Computed values

initially bare GaN(10-10), after replacing 2 N by 3 O at 1.0 places per nm², reaction 2 N(surface) + 3/2 O2(g) → 3 O(surface) + N2(g), 0.99 nm² cell / r2SCAN+rVV10 (remark: not checked against measurements) / cumulative average reaction energy up to this coverage, starting from zero -8.63 eV
amorphous In-Ga-Zn oxide (In:Ga:Zn = 10:1:1), In atom (bonded to 5 O; 3.10 Å from the defect) at interstitial H (charge -1; as H on metal; nearest metals In at 1.7 Å, Zn at 2.2 Å, Ga at 3.0 Å, In at 3.1 Å and In at 3.5 Å) / HSE06 on r2SCAN geometries (remark: such values missed their lab check, which had only other elements; a learned potential made the glass; usually not the lowest form at this charge; includes a lasting rearrangement of the glass) / nuclear quadrupole interaction constant C_Q(¹¹⁵In) 219 MHz